| Compound | Space group | Case | Method | Ionization potential [eV] |
|---|---|---|---|---|
| (1 0 0) TlNa<sub>2</sub>PS<sub>4</sub> surface | I-42m | thickness t = 7.0 Å | HSE06 hybrid DFT | 6.3 |
| Ga5P3As2 | Imm2 | (100) surface, 7.8 Å film | DFT-LDA | 5.3 |
| WAg<sub>2</sub>Se<sub>4</sub> | I-42m | 2D slab, 2-layer stack | optB86b-vdW | 5.2 |
| (1 0 0) ZnHgTe<sub>2</sub> surface | Pna2<sub>1</sub> | thickness t = 7.7 Å | HISS | 5.8 |